Simulation summary

| crystal | space group | system | functional | remark | result |
|---|---|---|---|---|---|
| HfO2 | Pca21 | Al on Hf's site next to N on O's site, charge +3, spin 1/2, on the O site with 3 Hf at a mean 2.10 Å, about C1 symmetry, nucleus: Hf with 7 O at 2.08 to 2.28 Å, 3.01 Å from the atom with the most spin | HSE | the electron may be partly the host's own | net spin on the atom (in its Voronoi cell) 0.002 electrons; net d spin on the atom (in its PAW sphere) 0.001 electrons |
| m-ZrO2 | - | C_O-Al_Zr complex, charge +2, spin 1/2, on the O site with 3 Zr at a mean 2.09 Å, about C1 symmetry, nucleus: O with 1 Al at 1.88 Å and 3 Zr at 2.19 to 2.30 Å, 2.72 Å from the atom with the most spin | r2SCAN on HSE06 geometries | - | net spin on the atom (in its Voronoi cell) 0.015 electrons |
| 4H-SiC | - | Ti_Si-N_C complex, 4H polytype, charge 0, spin 1/2, on the hexagonal site of C and the quasi-cubic site of Si, about Cs symmetry, nucleus: Ti with 3 C at 2.01 to 2.13 Å and 1 N at 2.11 Å, part of the defect and with the most spin | r2SCAN on HSE06 geometries | - | net spin on the atom (in its Voronoi cell) 0.794 electrons |
| hexagonal La2O3 | - | Ge_La-Al_La complex, charge 0, spin 1/2, about C1 symmetry, nucleus: La with 7 O at 2.38 to 2.80 Å, 5.42 Å from the atom with the most spin | PBEsol on HSE06 geometries | this charge is never the stable one | net spin on the atom (in its Voronoi cell) 0.004 electrons |